First-principles data

| formula | space group | case | theory | remark | surface energy [J/m2] |
|---|---|---|---|---|---|
| RuB (ruthenium boride) | Immm, #71 | (010)-oriented surface, 9.8 Å thin film | r2SCAN | - | 3.22 |
| ordered Ta3W0.5Mo0.5 | I4/mmm, #139 | (100)-oriented surface, 4.6 Å thin film | r²SCAN+SOC | doubtful: it includes the strain energy of another functional's geometry | 2.81 |
| Zn6S5Te | C2, #5 | (100)-oriented surface, 11.6 Å thin film | HSE06 | - | 0.45 |
| ordered In0.2Al0.8P | I-4, #82 | (100)-oriented surface, 17.5 Å thin film | HSE06 | - | 1.67 |